Simulation summary

When V_O near the m-ZrO2(001)/a-SiO2 interface (1.8 Å into the monoclinic ZrO2 from interface 2, at a site bonded to 3 Zr) is calculated with r2SCAN (remark: one site in one model; the same calculation in HSE06 missed its lab check), the +1/0 transition energy with respect to the valence-band top of monoclinic ZrO2 is 3.46 eV.